Calculated properties

With revPBE+D3(BJ), we obtain for an atomically thin sheet of BiAsSe2Te (remark: doubtful) an ionization potential (IP) of 5.6 eV.
With PBE, we obtain for cubic Mn3Ga in #223 (remark: not the ground state; doubtful) a total magnetic moment per atom of 0.3 Bohr magnetons per atom. Experimentally, Mn3Ga (tetragonal D0_22, I4/mmm) has a saturation moment per atom of 0.25 μB (approximate value).
Calculations on Ga3Al5N8 in Cm with PBE yield a hole effective mass mh* harmonically averaged over directions of 0.634 m₀.
With PBE+D3(BJ), we obtain for orthorhombic ordered TiNCl0.5Br0.5 in #25 (remark: without LO-TO splitting) a highest phonon wavenumber at q = 0 (without LO–TO splitting) of 646 1/cm.
Calculations on orthorhombic TiMnGa2 in #65 ((001) biaxial strain, ε = +2.25%) with r2SCAN yield a N(E) within ~0.2 eV of EF of 0.604 states/eV per atom, a near-EF spin polarization of 5.13 % and a largest single-site spin moment (m_max) of 3.322 Bohr magnetons.
With MACE-MPA-0 (machine-learned potential), we obtain for rhombohedral ordered In0.5Ga0.5AlO3 in #146 (+1.5% uniaxial strain parallel to [11-20]) a volume per atom of 10 Å³ per atom.
With RPBE, we obtain for CaCo2CO in Fmmm a N(E) within ~0.2 eV of EF of 0.486 states/eV per atom.
With PET-OMat-S (machine-learned potential), we obtain for Sc2In3GaN6 in Cm an isotropic shear modulus μ (Hill approximation) of 90.51 GPa and a Hill Young's modulus EH of 227.9 GPa.